We ran r2SCAN on LaIrGa (space group P-62m) and found that its absolute value of eQV_zz/h at the gallium nucleus is 23.6 MHz and its maximum gallium nuclear quadrupole resonance (NQR) frequency is 13.2 MHz. When CaGa2Sr2 (space group No. 166) is calculated with r2SCAN, the lightness (L*) is 76, the a* value is 1, the b* (CIELAB color) is 3 and the chroma in the CIE L*a*b* colour space is 3.